r²SCAN+rVV10 run on Bi2O3 in Iba2 finished: total magnetic moment per atom = 0.00 μ_B/atom
r²SCAN+rVV10 run on ZrOI2 in #71 finished: total magnetic moment per atom = 0.00 μ_B/atom
r²SCAN+rVV10 run on LiLaGeSe4 in #40 finished: total magnetic moment per atom = 0.00 μ_B/atom
r2SCAN run on CaWO4 in P2/c finished: total magnetic moment per atom = 0.00 μ_B/atom
optB86b-vdW run on Sr4Sb4I3 in #139 finished: total magnetic moment per atom = 0.00 μ_B/atom
r2SCAN run on Mg3As2 (trimagnesium diarsenide) in #60 finished: total magnetic moment per atom = 0.00 μ_B/atom
r²SCAN+D4 run on Cd(OH)2 (cadmium(II) hydroxide) in #36 finished: total magnetic moment per atom = 0.00 μ_B/atom
r2SCAN run on ScTa3 in #225 finished: total magnetic moment per atom = 0.00 μ_B/atom
r2SCAN run on cooperite (platinum monosulfide) finished: total magnetic moment per atom = 0.00 μ_B/atom
r2SCAN run on K2PtP2 in Cmcm finished: total magnetic moment per atom = 0.00 μ_B/atom
r²SCAN+rVV10 run on Rb2PtAs2 in #63 finished: total magnetic moment per atom = 0.00 μ_B/atom
r2SCAN run on ThBeBH in P3m1 finished: total magnetic moment per atom = 0.00 μ_B/atom
r²SCAN+rVV10 run on Y2SnC in P63/mmc finished: total magnetic moment per atom = 0.00 μ_B/atom
r2SCAN run on IrSb3 (iridium triantimonide) in #204 finished: total magnetic moment per atom = 0.00 μ_B/atom
r2SCAN run on Li2CaSnSe4 in #121 finished: total magnetic moment per atom = 0.00 μ_B/atom
r²SCAN+rVV10 run on InOF (indium oxide fluoride) in #70 finished: total magnetic moment per atom = 0.00 μ_B/atom
r²SCAN+rVV10 run on CsAsO2 in Ima2 finished: total magnetic moment per atom = 0.00 μ_B/atom
r2SCAN run on LiCoSeS in #156 finished: total magnetic moment per atom = 0.00 μ_B/atom
r2SCAN run on Sc3NiC4 in #71 finished: total magnetic moment per atom = 0.00 μ_B/atom
PBEsol run on LiSrH2Br in #129 finished: total magnetic moment per atom = 0.00 μ_B/atom
r2SCAN run on Sc2TcPt in #123 (remark: the magnetic order is undecided) finished: total magnetic moment per atom = 0.08 μ_B/atom
r2SCAN run on Rb2W4O13 in #3 finished: total magnetic moment per atom = 0.00 μ_B/atom
r2SCAN run on Y3Au2 in #127 finished: total magnetic moment per atom = 0.00 μ_B/atom
r2SCAN run on CsBaIrH6 in #186 finished: total magnetic moment per atom = 0.00 μ_B/atom